{"compound": "BiTe2", "space_group": "P-3m1", "system": "(01-11) surface", "method": "rev-vdW-DF2", "γ_surf [J/m2]": 0.31}
{"compound": "Zr19Te20", "space_group": "Pm, monoclinic", "system": "(001) slab", "method": "r²SCAN", "γ_surf [J/m2]": 1.00}